First-principles data

Calculations on AlSc₃YN₅ (space group Cm) with PET-OMat-S+D3(BJ) (machine-learned potential) yield an atomic volume of 11.4 Å³/atom.

With GGA-PBEsol, we obtain for Al₂PSb (space group P3m1) (-1% uniaxial deformation along [11-20]) a lowest q = 0 optical phonon frequency ν_opt (minus sign if imaginary) of 61.04 cm-1.

With GGA-PBE, we obtain for a 2D slab of ZnSiS₃ a DOS within ~0.2 eV of EF of 0.226 states/eV per atom.

Calculations on Sn₃CoHf₅ (space group P6₃/mcm) with SCAN (remark: doubtful: it includes the strain energy of another functional's geometry) yield an enthalpy of formation of -0.46 eV/atom.

With GGA-PBEsol, we obtain for Al₂CuPd (space group P-3m1) (fixed AuCuAl₂ cell) a DOS within ~0.2 eV of EF of 0.479 states/eV per atom and an average electron speed at the Fermi level of 8.064 10⁵ m/s.

With r²SCAN, we obtain for Sn₂Si₃CGe₄ (space group Imm2) (-1% (001) biaxial strain) a longest C–X distance (X = first-shell neighbor) of 2.293 Å and an εzz (z normal to the (001) plane) of 0.804 %.

Calculations on AlGa₅P₄As₂ (space group Cm) (-4.5% (100) biaxial strain) with HSE06@PBE yield a calculated bandgap of 1.57 eV.

With r²SCAN, we obtain for HfTi₃CN₃ (space group R3m) an atomic volume of 10.2 Å³/atom.